Computed values

Task: estimate the r²SCAN on HSE06 geometries result for the Si<sub>Al</sub>–O<sub>N</sub> complex in aluminium nitride (AlN) (charge +1, spin 1/2, about Cs symmetry, nucleus: N with 1 Si at 1.78 Å and 3 Al at 1.92 to 1.95 Å, 1.78 Å from the atom with the most spin, mean of 2 alike) (remark: this charge is never the stable one; in a test radical the isotropic part was over 25% off the all-electron value).
Answer: a<sub>iso</sub>(¹⁴N) 25.2 MHz and axial part b of the ¹⁴N hyperfine interaction (A∥ = a<sub>iso</sub> + 2b) 2.87 MHz

Q: What does r²SCAN on HSE06 geometries give for B on Ga's site next to P on N's site in wurtzite GaN in P63mc (charge +1, spin 1/2, about Cs symmetry, nucleus: N with 1 B at 1.57 Å and 3 Ga at 2.02 to 2.05 Å, 2.83 Å from the atom with the most spin, mean of 2 alike) (remark: this charge is never the stable one; in a test radical the isotropic part was over 25% off the all-electron value)?
A: The a<sub>iso</sub>(¹⁴N) is 12.1 MHz and the axial part b of the ¹⁴N hyperfine interaction (A∥ = a<sub>iso</sub> + 2b) is 4.72 MHz.